Task: estimate the PET-OMat-S (machine-learned potential) result for intermetallic WRh2 in Immm, No. 71.
Answer: B_0 260 GPa

Task: estimate the PET-OMat-S (machine-learned potential) result for intermetallic SrCe3Hg4 in Im-3m, No. 229.
Answer: B_0 52 GPa